## gaseous OsMe4, name: tetramethylosmium
ωB97M-V//ωB97X-D3(BJ) results
spin multiplicity of the lowest electronic state: 1

## amorphous SiO$_{2}$ surface bearing 4.1 OH groups per nm², (cyclopentadienyl)tris(dimethylamido)hafnium adsorbed on a full inhibitor layer of methanesulfonic acid (bound by MeSO3H + OH* → CH3SO3* + H2O; 3.4 per nm²), 1.45 nm² cell
transition-state theory on HSE06-D3(BJ)//r2SCAN+rVV10 results
remark: not checked against measurements; one patch of a glass that a learned potential made; the slab has a lower form; with estimated vibrations
log10 of the molecular desorption rate constant in s⁻¹ at 150 °C: 10.4
log10 of the molecular desorption rate constant in s⁻¹ at 250 °C: 12.1

## gas-phase ligand exchange Ni(CH2CHCH2)Cp + SiH3N(CH3)2 → Ni(N(CH3)2)Cp + SiH3CH2CHCH2
PW6B95-D3(BJ)//ωB97X-D3(BJ) results
remark: not checked against measurements
298 K reaction enthalpy: 84.7 kJ/mol

## amorphous InGaZnO4 (cooled at 3 K/ps), O atom (neighbours Zn at 1.84 Å (which has 4 O), Zn at 1.91 Å (4 O), In at 2.03 Å (5 O); 2.3 Å from the defect) at an O vacancy holding one H (charge -1; as H on metal; the missing O was bonded to 2 In and 1 Zn; nearest metals In at 1.8 Å, In at 1.8 Å, Zn at 2.0 Å, Ga at 3.0 Å and Ga at 3.4 Å)
LAK ΔSCF on r2SCAN geometries results
remark: not checked against measurements; a learned potential made the glass; metals trap two of the electrons, and in HSE06 such forms are almost never as stable as charge +1; without the cell's charged background, about 0.2 eV higher per unit of positive charge
O 1s chemical shift in binding energy, referenced to the average of all O sites in the defect-free film: -0.97 eV

## O at the Σ7 (321)[-111] symmetric tilt grain boundary in bcc Mo, substituting on the most compressed Mo site, one solute atom per 0.93 nm²
DFT (r2SCAN) results
remark: this method missed its lab check; the solute relaxes over 1 Å off that site
ΔE$_{seg}$ from a bulk Mo interstitial site (negative = attractive): -1.06 eV

## amorphous Al$_{2}$O$_{3}$ bearing 7.2 OH groups per square nanometer, O atom (in a molecule with no bond to the surface; bonded to Ru; one of 4 alike) of intact adsorbed RuO4, coverage 0.90 per nm²
HSE06 ΔSCF on r2SCAN+rVV10 geometries results
remark: its lab check passed, but had no case like this; one small patch, and a learned potential made the glass; the surface is metastable, as it has a lower form; less sure, as electrons probably drifted into a level that the hole pulls down; a charge-transfer final state, so the main line may lie higher
O 1s binding energy (referenced to the vacuum level of the adsorbate-free surface, calibrated to one measured line): 537.01 eV
O 1s BE shift from the substrate signal: 1.02 eV

## AlCl* → Al* + Cl* on Cu(111)
RPBE//rev-vdW-DF2 results
remark: this method puts whole depositions too far uphill
energy of reaction with all species adsorbed separately: 1.31 eV

## otherwise H-covered Ge(110), band of the Si-H stretch of SiH2 bonded to C and Ge (2 modes per cell) at the reacting site after the step SiH3CH3(g) → SiH2CH3* + H* (at two bonded surface atoms (bare Ge and bare Ge)), 1.4 nm² cell
r2SCAN+rVV10 results
remark: the product may have lower forms
intensity-weighted band centre (harmonic): 2190 1/cm
anharmonicity-corrected wavenumber (Morse model): 2113 1/cm
harmonic wavenumber after deuteration (H → D): 1572 1/cm

## conversion of surface-bound AlH3F and RuF4 into surface-bound RuHF4 and AlH2F on Ru(0001)
optB88-vdW//rev-vdW-DF2 results
remark: this method puts whole depositions too far uphill
energy of reaction with all species adsorbed separately: 0.46 eV

## La:HfO$_{2}$, tetragonal P42/nmc, 6.25% cation-site substitution with 1.56% compensating and 3.12% additional uncompensated O-site vacancies, stress-free, one quasi-random Hf30La2O61 cell
hybrid DFT (HSE06) results
remark: not checked against measurements; the tetragonal cell is distorted, and is tetragonal only on average
orientationally averaged ε$_{∞}$: 4.71

## clean Ir(111), surface Ir atom (bonded to 9 Ir, and to N of the adsorbate; 0.1 Å above the adsorbate-free surface's top heavy atom; one of 2 alike) beside the adsorbed product of the step SiMe3* → SiMe2* + Me* (earlier: SiMe3(NMe2) dissociates at its bond to NMe2), coverage 0.98 per nm²
r2SCAN ΔSCF on r2SCAN+rVV10 geometries results
remark: its lab check passed, but had no case like this; the product may have lower forms
Ir 4f7/2 BE (vs. E$_{F}$, one-point calibration to experiment): 60.58 eV
Ir 4f7/2 BE shift from the substrate signal: -0.23 eV
initial-state contribution to the substrate-referenced iridium 4f7/2 binding-energy shift: -0.30 eV
core-hole screening contribution to the Ir 4f7/2 BE shift relative to the substrate signal: 0.07 eV

## ordered Ge$_{0.25}$Si$_{0.75}$ (P$\bar{4}$m2, tetragonal), K$_\text{i}$, an ordered alloy, with the pure elements as reservoirs
r2SCAN with HSE06 band edges results
remark: a lower state may be missing; not checked against measurements
formation energy with the Fermi level at midgap: 3.86 eV
favoured charge state with the Fermi energy at the middle of the band gap: 1 e